crystal & space group & system & theory & remark & result \\
\hline
Fe3Co2 & I4/mmm & (001) surface, 14.1 Å film & GGA-PBEsol & - & DOS within ~0.2 eV of EF 0.908 states/eV per atom; spin polarization near EF -63.82 %; maximum local spin moment 2.878 μB \\
Cu8Au2Si & - & (100)-oriented film, ~13 Å thick, indexed on the ordered crystal's axes, outermost Au replaced by Pt & HSE06 & doubtful & DOS within ~0.2 eV of EF 0.186 states/eV per atom \\
(11-20) Ti4SiC2S surface & P-6m2 & film 6.2 angstroms in thickness & GGA-PBEsol & - & DOS within ~0.2 eV of EF 0.714 states/eV per atom \\
AuPtCa4 & P4/mmm & - & r2SCAN+D3(BJ) & - & DOS within ~0.2 eV of EF 0.423 states/eV per atom \\